Simulation summary

1. CoFeSrP₂ (space group I4̄m2): r²SCAN closest Co–P contact distance 2.18 Å, closest Fe–P contact distance 2.18 Å, closest Sr–P contact distance 3.19 Å